interstitial H near the interface of SiO2 on relaxed Si0.25Ge0.75(001), 0.6 Å into the Si0.25Ge0.75 from interface 2, bonded to 2 Si at charge +1, bonded to 1 Si at charge -1 | HSE06 (remark: one site in one model; a metastable level; its rebonding leaves an atom further out short of a bond; this method missed its lab check; includes rebonding) | offset ΔQ of the potential energy minima in the configuration coordinate diagram, +1/0 8.7 amu^½ Å
interstitial O near the interface of orthorhombic HfO2(100) on amorphous SiO2, 4.8 Å into the amorphous SiO2 from interface 1, bonded to 2 Si at charge 0, bonded to 2 Si at charge -2 | HSE06 (remark: one site in one model; the defect moves or rebonds away from this site; its depth differs with its charge; this method missed its lab check; includes rebonding) | offset ΔQ of the potential energy minima in the configuration coordinate diagram, 0/-2 25.9 amu^½ Å
monoclinic HfO2 (space group P2_1/c), H_i-V_O, O site with Hf coordination number 3 and average bond distance 2.08 Å, supercell moment 1 μB for charge +2, 0 μB for charge +1, metastable atomic arrangement for charge +1 | r²SCAN (remark: one charge is never the lowest (negative U); the pair isn't bound at some charges) | generalized coordinate change ΔQ, charge states +2/+1 3.28 amu^½ Å | largest atomic displacement between the +2 and +1 charge states 0.16 Å
anatase (TiO2), Co_Ti defect, overall spin moment 3 μB when the defect charge is 0, 4 μB when it is -1, metastable arrangement when it is 0 | HSE06 (remark: the same atoms are lower as another defect) | generalized coordinate change ΔQ, charge states 0/-1 2.83 amu^½ Å | largest atomic displacement between the 0 and -1 charge states 0.28 Å
C-type Y2O3, Bi_Y defect, 6-fold O-coordinated Y site, mean distance 2.28 Å, total magnetic moment 1 μB for q = -3 and 0 μB for q = -4 | HISS (remark: one charge is never the lowest (negative U); it has rearranged away from the named sites; the same atoms are lower as another defect) | generalized coordinate change ΔQ, charge states -3/-4 3.38 amu^½ Å | largest atomic displacement between the -3 and -4 charge states 0.26 Å
diamond-cubic Ge (space group Fd-3m), B on Ge's site next to N on Ge's site, net spin 2 μB at charge -2 and 1 μB at charge -3 | r²SCAN (remark: one charge is never the lowest (negative U); the spin is unsure; it has rearranged away from the named sites; the pair isn't bound at some charges; one charge would lose its carrier to a band) | generalized coordinate change ΔQ, charge states -2/-3 2.28 amu^½ Å | largest atomic displacement between the -2 and -3 charge states 0.28 Å
C (space group Fd-3m), Mg on C's site next to a vacancy of C, net spin 0 μB at charge 0 and 1 μB at charge -1, in a metastable form at charge -1 | HSE06 (remark: may be a broken-symmetry spin state) | generalized coordinate change ΔQ, charge states 0/-1 0.45 amu^½ Å | largest atomic displacement between the 0 and -1 charge states 0.05 Å
4H-SiC (space group P63mc), S on C's site next to a vacancy of Si, on the hexagonal site of Si and the quasi-cubic site of C, net spin 1 μB at charge +1 and 2 μB at charge 0 | DD-r2SCAN (remark: the spin is unsure; may be a broken-symmetry spin state) | generalized coordinate change ΔQ, charge states +1/0 0.89 amu^½ Å | largest atomic displacement between the +1 and 0 charge states 0.12 Å